Calculated properties

We ran r2SCAN+rVV10 on ScPSe₃ (space group No. 148) and found that its permittivity at 633 nm (ε1) is 6.0 and its permittivity at 633 nm (ε2) is 1.0.
When Cu5Au2Zn4 (space group C2/m) is calculated with r2SCAN, the permittivity at 633 nm (ε1) is -16 and the permittivity at 633 nm (ε2) is 4.8.
We ran r2SCAN+rVV10 on La₃PTe₂ (space group No. 164) and found that its permittivity at 633 nm (ε1) is 3.6 and its permittivity at 633 nm (ε2) is 2.0.
We ran r2SCAN on Ti (space group No. 72) and found that its permittivity at 633 nm (ε1) is 0.39 and its permittivity at 633 nm (ε2) is 32.
We ran r2SCAN on Sr3Pd3Zn8 (space group Immm) and found that its permittivity at 633 nm (ε1) is -9.9 and its permittivity at 633 nm (ε2) is 14.
When MgPd6Cu2 (space group P-3m1) is calculated with r2SCAN, the permittivity at 633 nm (ε1) is -9.9 and the permittivity at 633 nm (ε2) is 17.
We ran r2SCAN on ZnNi₂Sc (space group No. 225) and found that its permittivity at 633 nm (ε1) is -4.1 and its permittivity at 633 nm (ε2) is 13.
When IrRhZrMg (space group No. 216) is calculated with r2SCAN, the permittivity at 633 nm (ε1) is -3.5 and the permittivity at 633 nm (ε2) is 14.
When In₃Zr₄Hf₄ (space group No. 71) is calculated with r2SCAN, the permittivity at 633 nm (ε1) is -0.18 and the permittivity at 633 nm (ε2) is 22.
We ran r2SCAN on CaMg7Ag5 (space group Imm2) and found that its permittivity at 633 nm (ε1) is -18 and its permittivity at 633 nm (ε2) is 6.6.
We ran r2SCAN on PbPt₂Yb₂ (space group No. 127) and found that its permittivity at 633 nm (ε1) is -4.1 and its permittivity at 633 nm (ε2) is 18.
When Sc3AgC (space group R-3c) is calculated with r2SCAN, the permittivity at 633 nm (ε1) is 9.9 and the permittivity at 633 nm (ε2) is 14.